## GeSi3 (P3m1), (11-20) surface, 3.9 Å film, hydrogen-capped
HSE06 results
computed smallest direct gap: 3.969 eV

## tetragonal Zn4Se2TeS (I-42m)
WC results
computed smallest direct gap: 1.227 eV

## orthorhombic MoW2Si6 (C222)
HSE06 results
computed smallest direct gap: 1.039 eV

## (11-20) rhombohedral AlInSe3 surface (R3c), 6.6 Å thin film
HSE06@PBE results
computed smallest direct gap: 1.543 eV

## MgCd2SeTe2 (P3m1), (11-20) surface, 9.1 Å film
HSE06@PBE results
computed smallest direct gap: 2.361 eV

## (100) tetragonal AgO4I surface (I-42m), 13.0 Å thin film
HSE06 results
remark: doubtful: the step to a band edge, which was taken from another method's bands, may not hold here
computed smallest direct gap: 1.515 eV

## hexagonal H2CdO2
HSE06@PBE results
computed smallest direct gap: 3.733 eV

## hexagonal CdSe
HSE06@PBE results
computed smallest direct gap: 1.435 eV
experiment: band gap = 1.73 eV (wurtzite)